Calculated properties

Task: estimate the r2SCAN result for PdBa (space group Pm$\bar{3}$m).
Answer: magnetic moment per atom 0.00 μB per atom

Q: What does LAK give for SrBaGe (space group Pnma)?
A: The magnetic moment per atom is 0.00 μB per atom.

Task: estimate the r2SCAN result for Pd$_{3}$K$_{4}$Cs$_{2}$C$_{6}$ (space group C222$_{1}$).
Answer: magnetic moment per atom 0.00 μB per atom

Q: What does r2SCAN give for CoRh3O6 (space group R3) (remark: the magnetic order is undecided)?
A: The magnetic moment per atom is 0.00 μB per atom.

Task: estimate the r2SCAN+rVV10 result for GaIrTaLi (space group F$\bar{4}$3m).
Answer: magnetic moment per atom 0.00 μB per atom

Task: estimate the r2SCAN result for Mo$_{2}$In$_{3}$Pb$_{3}$S$_{4}$ (space group P3m1).
Answer: magnetic moment per atom 0.00 μB per atom

Task: estimate the r2SCAN result for Sc5Ga2Al13 (space group P4/m).
Answer: magnetic moment per atom 0.00 μB per atom

Q: What does r2SCAN+rVV10 give for Sn$_{3}$La$_{2}$Pb$_{3}$S$_{12}$ (space group Pmc2$_{1}$)?
A: The magnetic moment per atom is 0.00 μB per atom.

Q: What does r2SCANh give for W$_{2}$SrBaO$_{2}$N$_{4}$ (space group Pc)?
A: The magnetic moment per atom is 0.00 μB per atom.

Task: estimate the r2SCAN+U result for Mn$_{5}$Co$_{3}$O$_{9}$ (space group P2$_{1}$).
Answer: magnetic moment per atom 0.35 μB per atom

Task: estimate the r2SCAN result for Mg$_{8}$Na$_{12}$GeTe$_{12}$ (space group Im$\bar{3}$).
Answer: magnetic moment per atom 0.00 μB per atom

Q: What does PBEsol give for MgAl2Zr7N11 (space group Cm)?
A: The magnetic moment per atom is 0.00 μB per atom.

Q: What does r2SCAN give for Al$_{4}$CON$_{2}$ (space group I$\bar{4}$2m)?
A: The magnetic moment per atom is 0.00 μB per atom.

Task: estimate the r2SCAN result for BaZn2N2 (space group I41/amd).
Answer: magnetic moment per atom 0.00 μB per atom

Task: estimate the PBEsol result for CoNi2Si6 (space group C2/c).
Answer: magnetic moment per atom 0.00 μB per atom

Q: What does r2SCAN give for In$_{6}$Pt$_{2}$Ni (space group I4/mmm)?
A: The magnetic moment per atom is 0.00 μB per atom.

Task: estimate the r2SCAN result for Zn$_{2}$SiO$_{4}$ (space group Pmn2$_{1}$).
Answer: magnetic moment per atom 0.00 μB per atom

Q: What does r2SCAN+U give for Al$_{2}$GaFeMg$_{2}$O$_{8}$ (space group P222$_{1}$)?
A: The magnetic moment per atom is 0.00 μB per atom.

Task: estimate the r2SCAN+rVV10 result for SnSe$_{2}$ (space group R$\bar{3}$m).
Answer: magnetic moment per atom 0.00 μB per atom

Task: estimate the r2SCAN result for Ti$_{2}$Hf$_{3}$B$_{8}$N (space group P$\bar{6}$m2).
Answer: magnetic moment per atom 0.00 μB per atom

Task: estimate the r2SCAN+rVV10 result for Au$_{8}$Hg$_{3}$PbO$_{16}$ (space group P$\bar{4}$).
Answer: magnetic moment per atom 0.00 μB per atom

Task: estimate the r2SCAN+rVV10 result for Cu$_{2}$TlSbSe$_{4}$ (space group P3$_{1}$21).
Answer: magnetic moment per atom 0.00 μB per atom

Task: estimate the r2SCAN+rVV10 result for Be$_{4}$ZnSe$_{5}$ (space group R3m).
Answer: magnetic moment per atom 0.00 μB per atom

Q: What does r2SCAN give for ReBa$_{2}$LiH$_{6}$ (space group Fm$\bar{3}$m)?
A: The magnetic moment per atom is 0.00 μB per atom.

Task: estimate the PBEsol result for Sn$_{2}$Rh$_{3}$Sb (space group P$\bar{6}$2m).
Answer: magnetic moment per atom 0.00 μB per atom

Q: What does r2SCAN+U give for FeMnO$_{3}$ (space group P$\bar{1}$)?
A: The magnetic moment per atom is 0.20 μB per atom.

Q: What does r2SCAN give for Rb3ReO5 (space group P21/c)?
A: The magnetic moment per atom is 0.00 μB per atom.

Q: What does r2SCAN give for Zr2Si2AsSe (space group P4mm)?
A: The magnetic moment per atom is 0.00 μB per atom.

Task: estimate the r2SCAN result for Be$_{3}$CuBS$_{5}$ (space group C222$_{1}$).
Answer: magnetic moment per atom 0.00 μB per atom

Task: estimate the r2SCAN result for Al$_{2}$K$_{12}$O$_{5}$ (space group F$\bar{4}$3m) (remark: the magnetic order is undecided).
Answer: magnetic moment per atom 0.00 μB per atom

Q: What does r2SCAN give for AlAsO4 (space group Cmcm)?
A: The magnetic moment per atom is 0.00 μB per atom.

Q: What does r2SCAN give for HfTa23C12 (space group P3m1)?
A: The magnetic moment per atom is 0.00 μB per atom.